clean Cu(111) vs. amorphous HfO2 with 6.7 OH/nm², initial uptake of HfCl4 after the inhibitor 2,2,6,6-tetramethyl-3,5-heptanedione (enol) (100 Pa; a layer with a one-molecule gap in each cell wherever it stays), gas-phase precursor at a pressure of 10 Pa by transition-state theory on rev-vdW-DF2//r2SCAN+rVV10 (no better than guessing on published processes) (remark: this method missed its lab check on sticking probabilities; first steps on ideal surfaces, not a film's selectivity; one patch of a glass that a learned potential made; the limits are for a further step that takes 1 s or no time; this approach missed its lab check on selectivity; uptake on Cu(111) is rough) => lower limit of log10 of the uptake rate on Cu(111) over that on HfO2 (150 °C) -8.8, upper limit of log10 of the uptake rate on Cu(111) over that on HfO2 (150 °C) 0.0